Computed values

barium ruthenium zinc nitride Ba₂RuZnN (P4/mmm) by DFT-r2SCAN => a 5.747 Å, c 3.810 Å
barium magnesium zinc germanide BaMg₂Zn₂Ge₂ (R3̄m), Ge-site Sb (SbGe), 1 in 8 by SOGGA (remark: doubtful: it includes the strain energy of another functional's geometry) => substitutional energy 0.05 eV
Nb₄Pd₅ intermetallic (I4/mmm), neutral Nb vacancy (VNb), 27-atom cell by DFT-PBEsol => electronic density of states near the Fermi level (within about 0.4 eV) 0.864 states/eV per atom
potassium lutetium oxide KLuO₂ (P6₃/mmc) by DFT-HSE06 => a 3.383 Å, c 12.41 Å, density ρ 6.646 g/cm3, average nearest-neighbor distance 2.388 Å, shortest interatomic distance 2.261 Å
Zr3N2 (R-3c), neutral B interstitial, 30-atom cell by DFT (LDA) => electronic density of states near the Fermi level (within about 0.4 eV) 0.441 states/eV per atom
lanthanum yttrium aluminum oxide La₄YAl₃O₁₂ (P1̄) by DFT-PBEsol => E_f -3.42 eV per atom
Li₅Y₃ intermetallic (Amm2) by WC (remark: doubtful: it includes the strain energy of another functional's geometry) => mixing energy relative to Li and Y in the P63/mmc structure 187.5 meV/atom
Y3PdAg2 (P4/mmm) by r2SCAN+SOC => calculated bandgap 0.00 eV
lanthanum indium antimonide La₆In₂Sb (P6̄2m), (101̄0)-oriented surface, 15.1 Å film by DFT-PBEsol => work function φ 2.97 eV
Sr6N2OF3 (C2/m), (010) surface, 11.1 Å film by DFT (LDA) (remark: doubtful: it includes the strain energy of another functional's geometry) => E_surf 0.89 J m⁻²
ordered BaSe₀.₇₅Te₀.₂₅ (I4/mmm) by vdW-DF-C09 => average volume per atom 37.1 A^3/atom
Ba2CuH6 (I4/mmm) by HSEsol => calculated bandgap 0.00 eV
francium yttrium oxide FrYO₂ (P6₃/mmc) by r2SCAN+D3(BJ) => conduction-band effective mass 0.42 m_e
rhombohedral potassium niobate, neutral O interstitial (Oᵢ), 35-atom cell, from the pure elements by DFT (LDA) (remark: doubtful: it includes the strain energy of another functional's geometry) => formation enthalpy 0.86 eV
In2AlAs3 (C2) by DFT-r2SCAN => calculated largest spacing between adjacent energy levels near the Fermi level 0.837 eV, calculated ε(lowest unoccupied) − ε(highest occupied) 0.837 eV
L12 Pt₃Sn(311) surface (Pm3̄m), 3.6 Å film by r2SCAN+D3(BJ)-ATM+SOC => electronic density of states near the Fermi level (within about 0.2 eV) 0.915 states/eV per atom
HfTi2MoN4 (P2/m) by SOGGA => average volume per atom 9.9 A^3/atom
Ba4H4Se4I3Br (Cm) by r2SCAN+D3(BJ) (remark: doubtful: it includes the strain energy of another functional's geometry) => E_f -1.50 eV per atom
tungsten diboride(101̄1) surface (R3̄m), 12.3 Å film by DFT-PBEsol => work function φ 4.68 eV
Mg₂GaAl₂ intermetallic (P2/m) by PET-OMAD-S (machine-learned potential) => E_f -0.03 eV per atom
Ag₂Cd₄Tl₂S₇Cl (Cm), far pair by DFT-HSE06 => calculated largest spacing between adjacent energy levels near the Fermi level 0.694 eV, calculated ε(lowest unoccupied) − ε(highest occupied) 0.603 eV
Hf2TaMoSi2 (Pmn21), (100) surface, 7.0 Å film by DFT-PBEsol => work function φ 4.05 eV
Ti4Nb4Ir (I4/mmm), (110) surface, 13.6 Å film by vdW-DF2 => electronic density of states near the Fermi level (within about 0.2 eV) 1.363 states/eV per atom
manganese titanium vanadium selenide MnTiVSe₄ (P1), Ti-site Zr (Zr_Ti), 1 in 4 by DFT-r2SCAN => net μ_spin per cell 0.001 μ_B, highest spin moment of any atom 4.361 μ_B